FeRhPdMn (space group I-4m2) | PBEsol+SOC | net magnetic moment μ 0.04 Bohr magnetons per atom
Ti2CoAl3 (space group Cmmm) | GGA-PBEsol | net magnetic moment μ 0.16 Bohr magnetons per atom
BaMn2As2 (space group I4/mmm), +1% biaxial strain in the (100) plane | GGA-PBEsol | net magnetic moment μ 0.00 Bohr magnetons per atom
L10 PtMn, +2.25% [100] uniaxial strain, lateral dimensions fixed | GGA-PBEsol | net magnetic moment μ 0.00 Bohr magnetons per atom
CaCu3SiGe3O12 (space group R-3) | HSE06 hybrid DFT | net magnetic moment μ 0.15 Bohr magnetons per atom
Co6PtPd (space group P4/mmm), +2.4% uniaxial strain along [110] | DFT-LDA | net magnetic moment μ 1.40 Bohr magnetons per atom
cubic Laves phase uranium dialuminide | DFT-LDA | net magnetic moment μ 0.48 Bohr magnetons per atom
CoNiAg2 (space group P-6m2) | DFT-LDA | net magnetic moment μ 0.48 Bohr magnetons per atom
TiHf2VO8 (space group C222), (100) plane strained biaxially by +1% | OFR2 | net magnetic moment μ 0.08 Bohr magnetons per atom
manganous oxide (MnO) (space group P63mc), fixed CdO cell | HSE06 hybrid DFT | net magnetic moment μ 2.50 Bohr magnetons per atom
CoNiPd2 (space group P-6m2) | DFT-LDA | net magnetic moment μ 0.81 Bohr magnetons per atom
Fe2MnPt (space group Fm-3m) | revTPSS | net magnetic moment μ 2.40 Bohr magnetons per atom
AgCrTe2 (space group R-3m) | HSE06 hybrid DFT | net magnetic moment μ 0.75 Bohr magnetons per atom
Fe2IrZn (space group Cmmm), moments aligned ↑↑↓ | LDA (VWN) | net magnetic moment μ 0.39 Bohr magnetons per atom
Fe2Al3 (space group I4/mmm) | rMS-RPBEl (remark: doubtful) | net magnetic moment μ 0.00 Bohr magnetons per atom
CoPd (space group Pmma), (001) plane strained biaxially by +3% | MS2 | net magnetic moment μ 1.15 Bohr magnetons per atom; vs experimental value: unstrained CoPd (phase not stated): saturation moment per atom = 1.16 μB